crystal  space group  system  method  remark  magnetization M [μB/atom]  measured
NiFe  -  (110) film, about 10 Å thick ({110} on the underlying cubic axes), with Mo for the outermost Fe  GGA-PBEsol  -  0.92  -
Co  R-3m  -  r²SCAN  -  1.83  Co (hexagonal, P63/mmc): saturation moment per atom 1.71 μB (low temperature)
LaYCu4O8  I-4  -  optPBE-vdW  -  0.12  -
Mn2Au4Pd3  C2/m  -  BLYP  not the ground state  0.96  -
Ta2CrFe3  R-3m  -  DFT-LDA  -  0.05  -
IrCo  R-3m  (10-11) face, 4.5 Å film  r²SCAN  -  1.27  -
Fe2Co2PtNi  P-3m1  (10-10) surface, 14.0 Å film  HISS  doubtful: the cells may be in different spin or electronic states, so their differences needn't come from the stated change  1.94  -
MnFe2CoNi2  P4mm  (110) face, 5.2 Å film  HSEsol  -  2.27  -
gamma-MnO2  C2/m  -  GGA-PBEsol  not the ground state  1.00  -
wolframite-type FeVO4  -  -  TASK  not the ground state  0.83  -
FeCo2Al3  P4/mmm  (110) surface, 4.0 Å film  GAM  -  0.65  -
Mn2FeRuNi2Ga2  P-4m2  -  r²SCAN  -  1.03  -
Li2MgCoN2  R3m  -  HSE  not the ground state  0.50  -
PuSi  Pnma  (001) face, 8.4 Å film  GGA-PBEsol  -  2.93  -
SmMnSi  P4/nmm  (100) face, 5.9 Å film  GGA-PBEsol  -  2.63  -
Fe2CoPt3  -  (010) film, about 11 Å thick ({110} on the underlying tetragonal axes), with Cu for the outermost Fe  HSE  -  1.40  -
Fe8Pt  I4/mmm  (100) face, 17.1 Å film  HSE  -  2.66  -
Sr4Ir2O9  P-3m1  -  GGA-PBEsol  -  0.26  -
inverse Heusler Mn2CoSi  -  -  DFT-LDA  -  0.73  -
IrNi5  Cm  (010) face, 5.1 Å film  GGA-PBEsol  -  0.77  -
VTeSe4  C2/m  -  DFT-LDA  -  0.17  -
VSn2S5Se  Cm  2D form, 1 layer  HSE06+D3(BJ)  -  0.11  -
Fe3Co2Pt4Ni  Pmm2  (110) face, 6.4 Å film  HSE  -  1.66  -
Ti7WO16  P1  -  r²SCAN  -  0.08  -
CrRh4  -  film with its surfaces parallel to the (110) planes, about 13 Å thick ({210} on the underlying cubic axes), with Ir for the outermost Rh  r²SCAN  doubtful  0.26  -
VWPd4  P4/mmm  (101) surface, 10.6 Å film  HSE  -  0.42  -
Co3PtNi2  -  film with its surfaces parallel to the (100) planes, about 11 Å thick (on the ordered crystal's own axes), with Fe for the outermost Ni  HISS  doubtful: the cells may be in different spin or electronic states, so their differences needn't come from the stated change  1.65  -
IrCo2Al  P4/mmm  (110) surface, 7.4 Å film  r2SCAN+rVV10  -  1.02  -
DyCuSb2  P4/nmm  -  GGA-PBEsol  -  1.17  -
MoSn4S10  C2/m  -  HISS  -  0.13  -
KLaYMnO5  Imm2  -  HSE  -  0.44  -
Mn2Al5Ga  Pnnm  -  MVS  -  0.25  -